Simulation summary

PBE+D3 gives cubic Fe4 La1 Sb12 in Im-3, No. 204 a formation energy of -0.29 eV per atom.